Simulation summary

Task: estimate the r2SCAN result for CdHgZn2S4 in Amm2.
Answer: density 5.292 g/cm³, mean distance to the nearest neighbour 2.399 Å, lattice constant a 3.960 Å, lattice constant b 7.913 Å, lattice constant c 11.46 Å and mean distance from the S site to its 4 nearest neighbours 2.446 Å

Task: estimate the LDA result for delta-Pd2Al3.
Answer: density of states within about 0.2 eV of the Fermi level 0.225 states/eV per atom

Q: What does r2SCAN give for TiP in P-6m2?
A: The magnetic moment is 0.43 μB per atom.

Q: What does PBEsol give for ScAgGa2 in P4/mmm?
A: The lowest optical phonon at the zone centre (negative if imaginary) is 105.3 cm⁻¹.

Task: estimate the PBEsol result for monoclinic Ca2LuWO6 in C2/m, #12 (remark: without LO-TO splitting).
Answer: highest zone-center phonon 782 cm⁻¹

Q: What does PET-MAD-S 1.6 (machine-learned potential) give for ScSeF in P4/nmm?
A: The formation energy is -2.85 eV per atom.

Q: What does PBEsol give for trigonal Na2LiRhH6 in P-3m1, #164?
A: The static dielectric constant is 6.9.

Q: What does r2SCAN give for tetragonal SrMgTaPt2 in I-4m2, #119?
A: The phonon-limited resistivity at 300 K is 162.9 μΩ cm.